With r²SCAN, we obtain for the (101) surface of Hf2Ni3Si4 (space group Cmce) (ending in Hf over Si) an outer atoms move out from slab middle (Hf) of -0.15 Å.
Calculations on the (112) surface of SrAl4 (space group I4/mmm) (ending in Al over SrAl2) with r²SCAN yield an outer atoms move out from slab middle (Al) of -0.12 Å.